{"compound": "alpha-alumina", "space_group": "R-3c", "system": "O vacancy, total spin moment of 1 μB in the +1 charge state and 0 μB in the 0 charge state", "method": "HISS", "remark": "such values missed their lab check", "relaxation energy (charge +1, from the geometry of charge 0) [eV]": 1.79, "Huang Rhys factor (charge +1, from the geometry of charge 0)": 28, "effective phonon energy (charge +1, along the +1/0 configuration coordinate) [meV]": 57, "relaxation energy (charge 0, from the geometry of charge +1) [eV]": 1.70, "Huang Rhys factor (charge 0, from the geometry of charge +1)": 27, "effective phonon energy (charge 0, along the +1/0 configuration coordinate) [meV]": 55}